DFT results

Task: estimate the PBEsol result for the band of the C-N stretch of N bonded to C and Mo (mixed with the rock of CH3 bonded to C; skeletal bend at C bonded to three C and N; the lower in wavenumber of 2 such; one mode per cell) at the reacting site after the step O-H* + Mo(NtBu)2(NMe2)2 → O-Mo(NtBu)2(NMe2)* + HNMe2 on α-cristobalite SiO2(101) with 4.9 single silanols per nm² (1.6 nm² cell) (remark: not checked against measurements; the product may have lower forms).
Answer: integrated IR absorption intensity per cell, polarised along the surface normal 0.1 km/mol